DFT results

- β-silicon nitride in P6_3/m, O-H pair (O_i–H_i), charge +1, C1 symmetry: RPBE at r2SCAN's lattice H...N separation between the hydrogen of the defect and the closest acceptor it points towards 2.018 Å, O-H bond distance at the defect site 0.989 Å
- GaN (gallium(III) nitride), H-Ca pair (H_i–Ca_Ga), charge 0, Cs symmetry, atom: the defect's H, with 1 N as neighbours: r2SCAN H···A distance (A = nearest acceptor faced by N–H, here N) 2.17 Å, N···N distance to the nearest acceptor that the N–H bond points toward 2.84 Å, θ(N-H...N) to the closest acceptor in front of the N-H bond 121 °